Simulation summary

Q: What does HSE06 with spin–orbit coupling give for electrons in Sr2GeO4 (Fddd)?
A: The Seebeck coefficient at 900 K (doping 1e+18 per cm³) is -521 μV/K, the Seebeck coefficient at 900 K (doping 1e+19 per cm³) is -324 μV/K and the Seebeck coefficient at 900 K (doping 1e+20 per cm³) is -145 μV/K.

Q: What does r2SCAN+U give for GaMoF6 (R-3) (at 600 K)?
A: The lattice thermal conductivity within one 100 nm grain (a) is 3.6 W/(m K), the lattice thermal conductivity within one 100 nm grain (b) is 3.6 W/(m K) and the lattice thermal conductivity within one 100 nm grain (c) is 5.0 W/(m K).

Q: What does HSE06 give for electrons in CeHf7O16 (P-1) (remark: The electrons are so heavy that they may hop rather than move in bands, which the calculation assumes)?
A: The Seebeck coefficient at 300 K (doping 1e+18 per cm³) is -754 μV/K, the Seebeck coefficient at 300 K (doping 1e+19 per cm³) is -556 μV/K, the Seebeck coefficient at 300 K (doping 1e+20 per cm³) is -357 μV/K and the Seebeck coefficient at 300 K (doping 1e+21 per cm³) is -155 μV/K.

Task: estimate the r²SCAN result for La3CuGeS7 (P63, hexagonal) (at 600 K).
Answer: lattice thermal conductivity within one 100 nm grain (a) 0.88 W/(m K), lattice thermal conductivity within one 100 nm grain (b) 0.88 W/(m K) and lattice thermal conductivity within one 100 nm grain (c) 1.2 W/(m K)